Simulation summary

trigonal tantalum hemicarbide (0001)/orthorhombic potassium cuprate(III) (110) interface
functional: r2SCAN+rVV10
remark: this method failed a lab check: work of separation
work of separation W<sub>sep</sub>: 5.72 J/m^2

orthorhombic FeAl<sub>3</sub>Si<sub>2</sub>(001)/NaCl-type holmium arsenide (100) interface
functional: r2SCAN+rVV10
work of separation W<sub>sep</sub>: 1.28 J/m^2
shortest film–substrate distance: 2.40 angstrom
Φ(FeAl<sub>3</sub>Si<sub>2</sub>) − Φ(HoAs): 0.461 eV

Sb(0001) on CeO2(110) (fluorite structure)
functional: r2SCAN+rVV10
remark: this method failed a lab check: a work of adhesion's change between two substrates
work of separation W<sub>sep</sub>: 0.410 J/m^2
min(W<sub>sep</sub>, 2γ_metal): 0.409 J/m^2
Young contact angle θ<sub>Y</sub>: 68.9 deg

tetragonal zirconium silicon selenide (001)/face-centered cubic silver(100) interface
functional: r2SCAN+rVV10
work of separation W<sub>sep</sub>: 0.937 J/m^2
shortest film–substrate distance: 2.64 angstrom
Φ(ZrSiSe) − Φ(Ag): 0.610 eV

P-3m1 ZrSe2(0001) on P42/mnm CoF2(100)
functional: r2SCAN+rVV10
work of separation W<sub>sep</sub>: 0.256 J/m^2
shortest film–substrate distance: 3.07 angstrom
interfacial dipole: -0.235 eV

trigonal tellurium(10-10)/tetragonal AlInP<sub>2</sub>(001) [zincblende (100)] interface
functional: r2SCAN+rVV10
work of separation W<sub>sep</sub>: 0.806 J/m^2
shortest film–substrate distance: 2.51 angstrom
interfacial dipole: 0.639 eV

rhombohedral MgPdF<sub>6</sub>(11-20)/rhombohedral thallium bismuth telluride (10-11) interface
functional: r2SCAN+rVV10
work of separation W<sub>sep</sub>: 1.49 J/m^2
shortest film–substrate distance: 2.14 angstrom
interfacial dipole: 2.71 eV

tetragonal zinc germanium phosphide (110)/cubic zinc sulfide (110) interface
functional: r2SCAN+rVV10
work of separation W<sub>sep</sub>: 1.55 J/m^2
shortest film–substrate distance: 2.29 angstrom
interfacial dipole: 0.156 eV

tetragonal AlInAs<sub>2</sub>(001) [zincblende (100)]/hexagonal YCuO<sub>2</sub>(11-22) interface, coincidence cell 3
functional: r2SCAN+rVV10
work of separation W<sub>sep</sub>: 1.21 J/m^2
shortest film–substrate distance: 1.80 angstrom
interfacial dipole: 0.780 eV

rhombohedral Bi<sub>2</sub>Te<sub>2</sub>Se(0001)/orthorhombic Cd<sub>2</sub>GeAs<sub>4</sub>(100) interface
functional: r2SCAN+rVV10
work of separation W<sub>sep</sub>: 0.300 J/m^2
shortest film–substrate distance: 2.74 angstrom
interfacial dipole: -0.535 eV

hexagonal beryllium oxide (10-10)/trigonal SrZn<sub>2</sub>As<sub>2</sub>(10-11) interface
functional: r2SCAN+rVV10
work of separation W<sub>sep</sub>: 0.597 J/m^2
shortest film–substrate distance: 2.18 angstrom
interfacial dipole: -0.235 eV

P63/m Ca5P3O12F(11-20) on P42/mnm TiO2(110), fit 2
functional: r2SCAN+rVV10
work of separation W<sub>sep</sub>: 0.748 J/m^2
shortest film–substrate distance: 1.84 angstrom
interfacial dipole: -1.26 eV

hexagonal tungsten diselenide (0001)/hexagonal gallium nitride (11-20) interface, coincidence cell 3
functional: r2SCAN+rVV10
work of separation W<sub>sep</sub>: 0.370 J/m^2
shortest film–substrate distance: 3.16 angstrom
interfacial dipole: -0.299 eV

fcc nickel(100)/ferroelectric orthorhombic zirconia(100) interface
functional: r2SCAN+rVV10
remark: this method failed a lab check: work of separation
work of separation W<sub>sep</sub>: 2.03 J/m^2

monoclinic AlGa<sub>3</sub>N<sub>4</sub>(010) [wurtzite (11-20)]/orthorhombic ruthenium diantimonide (010) interface
functional: r2SCAN+rVV10
work of separation W<sub>sep</sub>: 0.956 J/m^2
shortest film–substrate distance: 2.10 angstrom
interfacial dipole: -0.245 eV

body-centered tetragonal indium(001)/tetragonal Zr<sub>3</sub>GeO<sub>8</sub>(001) interface
functional: r2SCAN+rVV10
remark: this method failed a lab check: work of separation
work of separation W<sub>sep</sub>: 0.463 J/m^2